Computed values

Au₂HfSr [P4/mmm]
functional: DFT-HSE06
average DOS within approximately ±0.2 eV of the Fermi level: 0.554 states/eV per atom

WAs2 [C2/m], +1% uniaxial strain along [010]
functional: WC
average DOS within approximately ±0.2 eV of the Fermi level: 0.403 states/eV per atom

K5InO2S [P4/mmm]
functional: SCAN+rVV10
average DOS within approximately ±0.2 eV of the Fermi level: 0.261 states/eV per atom

Au₅Mo [Cmmm]
functional: r2SCAN+rVV10
remark: not the ground state
average DOS within approximately ±0.2 eV of the Fermi level: 0.489 states/eV per atom
spin polarization ratio near the Fermi energy: 8.56 %
maximum local spin moment: 2.476 μ_B

Al₅N₄Sb [R3m]
functional: r2SCAN+D3(BJ)
average DOS within approximately ±0.2 eV of the Fermi level: 0.088 states/eV per atom

V₃TiC₂P₂ [P3m1]
functional: HSE03+SOC
average DOS within approximately ±0.2 eV of the Fermi level: 0.296 states/eV per atom

gray As [R-3m], -2% uniaxial strain along [11-20]
functional: DFT (LDA)
average DOS within approximately ±0.2 eV of the Fermi level: 0.069 states/eV per atom
E_strained − E_unstrained: 3.031 meV per atom
longitudinal stress in uniaxial tension (+) or compression (−): -2.171 GPa

W₃Ti [Immm]
functional: DFT-r2SCAN
average DOS within approximately ±0.2 eV of the Fermi level: 0.716 states/eV per atom
average Fermi velocity: 4.493 10⁵ m/s
Drude plasma energy ħω_p averaged over directions: 5.771 eV
direction-averaged ρλ: 8.866 10⁻¹⁶ Ω m²